Simulation summary

1. Pt2Ge in P4/nmm: r2SCAN volume per atom 15.9 Å3/atom